1. orthorhombic FeNi2Pt2(100) surface [No. 65]: r²SCAN specific surface energy 2.08 J/m2
2. tetragonal YZr2NbFe8(110) surface [No. 115]: r2SCAN+rVV10 specific surface energy 2.56 J/m2
3. monoclinic Zr4V3CrAs4(101) surface [No. 11]: r²SCAN specific surface energy 1.88 J/m2
4. hexagonal Re2FeB(10-10) surface [No. 194]: r²SCAN specific surface energy 2.00 J/m2
5. Co7Ni [Fm-3m], (331) surface: r²SCAN specific surface energy 2.63 J/m2
6. InMo3S3 [P63/m], (12-30) surface: r2SCAN+rVV10 specific surface energy 0.34 J/m2
7. hexagonal SrHgSn(10-12) surface [No. 186]: r2SCAN+rVV10 specific surface energy 0.76 J/m2
8. rhombohedral AcAgS2(01-15) surface [No. 166]: r2SCAN+rVV10 (remark: perhaps lowered by a distortion) specific surface energy 0.53 J/m2
9. tetragonal LiGaO2(110) surface [No. 122]: r2SCAN+rVV10 specific surface energy 1.59 J/m2
10. MnCoB [Pnma], (111) surface: r²SCAN specific surface energy 2.66 J/m2
11. La2MgGeO6 [P21/c], (112) surface: r²SCAN specific surface energy 1.26 J/m2
12. TiTc [Pm-3m], (111) surface: r²SCAN specific surface energy 2.88 J/m2